Simulation summary

Na3LiBe2S4 (space group Cm, monoclinic)
functional: r2SCAN+D3(BJ)
remark: doubtful: it includes the strain energy of another functional's geometry
energy of mixing ΔE_mix (reference states: Na2BeS2 and Li2BeS2, both in space group Ibam): 14.98 meV atom⁻¹